methylated amorphous SiO<sub>2</sub> with 2.8 Si-CH<sub>3</sub>/nm² and 1.4 OH/nm² (model of SiOCH), pentakis(dimethylamido)tantalum adsorbed on a full inhibitor layer of bis(dimethylamino)dimethylsilane (bound by SiMe2(NMe2)2 + H* → SiC4H12N* + C2H7N; 0.7 per nm²), 1.45 nm² cell / rev-vdW-DF2//r2SCAN+rVV10 (remark: not checked against measurements; one patch of a glass that a learned potential made; the slab may have a lower form) / energy change on adsorption of the intact molecule (negative if bound): -0.66 eV